Simulation summary

Compound; Functional; Density [g/cc]; E_hull (compound itself excluded from the hull) [meV per atom]; Cohesive energy Ec [eV/atom]
orthorhombic perovskite cesium strontium chloride; r2SCAN+rVV10; 3.13; 18; 4.03